La11Ag9Au4 (Cmmm, no. 65); r2SCAN; volume 26.8 Å³/atom
KMnSn2Cl8 (P-1, no. 2); r2SCAN+U+rVV10; effective density of valence states at 300 K 5.7e+19 per cm³; distance to the next valence band of its spin 0.24 eV; distance to the valence top of the other spin 0.00 eV
TaVNi (Imma, no. 74); r2SCAN; calculated band gap 0.00 eV
Ba5SrZn4 (P4/mmm, no. 123); r2SCAN; electrons per atom (filled shells, Ba 5p) 6.0; band centre from the Fermi level (filled shells, Ba 5p) -14.20 eV; electrons per atom (filled shells, Zn 3d) 10; band centre from the Fermi level (filled shells, Zn 3d) -7.18 eV
ErPtZn (Pnma, no. 62); r2SCAN; reflectance (450 nm) 49 %; reflectance (550 nm) 51 %; reflectance (633 nm) 56 %; reflectance (650 nm) 59 %
Sm2Ru3Ge5 (Ibam); r2SCAN; wavelength (dip in reflectance) 440 nm; reflectance (dip in reflectance) 42 %
Tl2BaTe2 (R-3m, no. 166); r2SCAN+rVV10; electron density of states mass 1.7 m_e; effective density of conduction states at 300 K 5.8e+19 per cm³; distance to the next conduction band 0.68 eV; hole mass 0.35 m_e; hole density of states mass 0.35 m_e; effective density of valence states at 300 K 5.2e+18 per cm³
Sc8Cu2Ga (C2/m, no. 12); r2SCAN; electrons per atom (filled shells, Sc 3d) 1.9; band centre from the Fermi level (filled shells, Sc 3d) -1.15 eV; electrons per atom (filled shells, Cu 3d) 9.7; band centre from the Fermi level (filled shells, Cu 3d) -3.33 eV; electrons per atom (filled shells, Ga 4s) 1.3; band centre from the Fermi level (filled shells, Ga 4s) -6.51 eV
C11H17NO3S (P-1, no. 2); r2SCAN+rVV10; electron mass (at 7° from [1−10]) 15 m_e; electron mass (at 18° from the normal to the ab plane) 31 m_e; electron mass (at 18° from [110]) 36 m_e
Mn2Sb3Te (Pm, no. 6); r2SCAN; states at Fermi level with spin-orbit coupling 0.39 per eV per atom
Sc4CoGa (C2/c, no. 15); r2SCAN; electrons per atom (filled shells, Ga 4p) 2.9; band centre from the Fermi level (filled shells, Ga 4p) -1.86 eV
Li3US4 (I4/mmm); HSE06; calculated least direct gap 2.24 eV
Ba6Hf5S16 (I4/mmm, no. 139); r2SCAN+rVV10; mean Bader charge (Ba) 1.55 e; mean Bader charge (Hf) 2.25 e; mean Bader charge (S) -1.29 e
NiPa2O6 (Pnnm); r2SCAN+U; calculated band gap 3.12 eV
La2Pd4Zn3Sn (P-4m2, no. 115); r2SCAN; absorption of a small sphere in water (400 to 700 nm) 25 μm²/μm³; absorption of a small sphere in water (700 to 1350 nm) 5.1 μm²/μm³
Bi3Te2Se2 (C2/m, no. 12); r2SCAN+rVV10; calculated band gap 0.00 eV